{"compound": "PhEt adsorbed on bare Cu(111)", "system": "coverage 0.67 per nm², intact", "method": "r²SCAN+rVV10", "minimum C-Cu distance between adsorbate C and surface Cu [Å]": 2.54, "largest-magnitude change in C-H bond length on adsorption (signed) [Å]": 0.014, "largest C-C bond length change, adsorbed minus free molecule [Å]": -0.013}